{"compound": "bare MgO(100)", "system": "F atom (in F5W; bonded to W, and to Mg of the surface; one of 3 alike) of the adsorbed product of the step WF6 → WF5* + F*, coverage 0.71 per nm²", "method": "HSE06 ΔSCF on r2SCAN+rVV10 geometries", "remark": "not checked against measurements; the product may have lower forms", "F 1s core-electron binding energy shift (ΔCEBE) relative to F bound to W in an isolated WF6 molecule [eV]": -4.12}
{"compound": "fluorinated ZnO(10-10) surface of wurtzite, 11.9 F per nm²", "system": "F atom (in F5Mo; bonded to Mo, and to Zn of the surface; F-Mo 2.09 Å, F-surface Zn 1.91 Å) of reacted MoF6 (split into F5MoO (with O from the slab, on Zn) and F (on Zn)), coverage 0.75 per nm²", "method": "PBEsol ΔSCF on r2SCAN+rVV10 geometries", "remark": "not checked against measurements; the surface is metastable, as it has a lower form; other products may be lower", "F 1s core-electron binding energy shift (ΔCEBE) relative to F bound to Mo in an isolated MoF6 molecule [eV]": -1.84}
{"compound": "clean C54 TiSi2(001) surface", "system": "F atom (bonded to C; F-C 1.35 Å; one of 2 alike) of intact adsorbed hexafluorobutadiene, coverage 0.64 per nm²", "method": "r2SCAN ΔSCF on r2SCAN+rVV10 geometries", "remark": "not checked against measurements; the thin slab distorts; the surface is metastable, as it has a lower form; at best metastable, as a reacted form is lower", "ΔEB(F 1s) + Φ(adsorbate-free surface), relative to the average over 2 F bonded to C in gaseous C4F6 [eV]": -3.26, "initial-state part of the F 1s shift (relative to F bonded to C in gaseous C4F6, a mean over 2 such atoms, after adding the adsorbate-free surface's work function) [eV]": -0.79, "final-state (screening) part of the F 1s shift (relative to F bonded to C in gaseous C4F6, a mean over 2 such atoms, after adding the adsorbate-free surface's work function) [eV]": -2.47}
{"compound": "hydroxylated cubic bixbyite In2O3(111) (3.4 bridging OH/nm²)", "system": "F atom (in F5Mo; bonded to Mo; accepting an H bond from O; one of 4 alike) of reacted MoF6 (split into F5MoO (with O from the slab, on In) and F (on In)), coverage 0.56 per nm²", "method": "HSE06 ΔSCF on r2SCAN+rVV10 geometries", "remark": "not checked against measurements; other products may be lower; less sure, as electrons probably drifted into a level that the hole pulls down", "F 1s core-electron binding energy shift (ΔCEBE) relative to F bound to Mo in an isolated MoF6 molecule [eV]": -3.22}